r²SCAN run on HfZrO4 (HZO) [Pc], interstitial chromium (Cr_i), an ordered alloy, in the lowest form on its migration path (remark: a rival form or path lies close; the supercell may bias an open shell's anisotropy; not checked against measurements) finished: P_min (q = 0), lowest principal value of the elastic dipole tensor Pij (P > 0 for expansion) = 13.4 eV, median of the three elastic dipole tensor eigenvalues for the defect with charge 0 (positive when the crystal tends to expand) = 15.1 eV, maximum eigenvalue of the elastic dipole tensor Pij for q = 0 (positive = expansive) = 17.3 eV
HSE run on monoclinic zirconia [P21/c], interstitial ruthenium (Ru_i), in the lowest form on its migration path (remark: a rival form or path lies close; the supercell may bias an open shell's anisotropy; not checked against measurements) finished: minimum principal component of the elastic dipole tensor, charge state +4, Fermi level at the valence band maximum (positive for expansion) = 0.0 eV, middle of the three eigenvalues of the elastic dipole P, charge state q = +4, Fermi level pinned at the VBM, P > 0 for expansion = 21.2 eV, elastic dipole tensor, max. principal value (q = +4, EF at VBM, > 0 for expansion) = 28.5 eV
HSE run on 4H-silicon carbide [P63mc], bismuth–vacancy defect pair (Bi_Si–Va_Si), in the lowest form on its migration path (remark: a rival form or path lies close; the supercell may bias an open shell's anisotropy; not checked against measurements) finished: minimum principal component of the elastic dipole tensor, charge state +1, Fermi level at the valence band maximum (positive for expansion) = -14.0 eV, middle of the three eigenvalues of the elastic dipole P, charge state q = +1, Fermi level pinned at the VBM, P > 0 for expansion = 4.4 eV, elastic dipole tensor, max. principal value (q = +1, EF at VBM, > 0 for expansion) = 15.2 eV
GGA-PBEsol run on alpha-alumina [R-3c], interstitial ruthenium (Ru_i), in the lowest form on its migration path (remark: not checked against measurements) finished: minimum principal component of the elastic dipole tensor, charge state +2, Fermi level at the valence band maximum (positive for expansion) = 15.7 eV, middle of the three eigenvalues of the elastic dipole P, charge state q = +2, Fermi level pinned at the VBM, P > 0 for expansion = 15.7 eV, elastic dipole tensor, max. principal value (q = +2, EF at VBM, > 0 for expansion) = 36.8 eV
DD-r2SCAN run on C (carbon) [Fd-3m], substitutional gallium (Ga_C), in its lowest form at each charge finished: minimum principal component of the elastic dipole tensor, charge state +1, Fermi level at the valence band maximum (positive for expansion) = 28.2 eV, middle of the three eigenvalues of the elastic dipole P, charge state q = +1, Fermi level pinned at the VBM, P > 0 for expansion = 28.2 eV, elastic dipole tensor, max. principal value (q = +1, EF at VBM, > 0 for expansion) = 38.1 eV
HSEsol run on monoclinic hafnium oxide, fluorine replacing oxygen (F_O), in its lowest form at each charge (remark: the supercell may bias an open shell's anisotropy; not checked against measurements) finished: P_min (q = 0), lowest principal value of the elastic dipole tensor Pij (P > 0 for expansion) = -0.1 eV, median of the three elastic dipole tensor eigenvalues for the defect with charge 0 (positive when the crystal tends to expand) = 1.4 eV, maximum eigenvalue of the elastic dipole tensor Pij for q = 0 (positive = expansive) = 5.3 eV
r²SCAN run on diamond cubic Si [Fd-3m], Sn on Si's site next to interstitial C, in its lowest form at each charge finished: P_min (q = 0), lowest principal value of the elastic dipole tensor Pij (P > 0 for expansion) = 0.6 eV, median of the three elastic dipole tensor eigenvalues for the defect with charge 0 (positive when the crystal tends to expand) = 11.6 eV, maximum eigenvalue of the elastic dipole tensor Pij for q = 0 (positive = expansive) = 23.0 eV
GGA-PBEsol run on α-MoSi2 [I4/mmm], P on Mo's site (remark: not checked against measurements) finished: minimum principal component of the elastic dipole tensor (positive = expansive) = 1.8 eV, intermediate eigenvalue of the elastic dipole tensor (positive for lattice expansion) = 10.7 eV, largest eigenvalue of the defect force-dipole tensor (positive when the defect expands the lattice) = 12.8 eV